First-principles data

Formula & Space group & Theory & E_form [eV atom⁻¹] \\
\hline
Ru4Ni3 & C2/m & PET-OMat-S (machine-learned potential) & 0.10 \\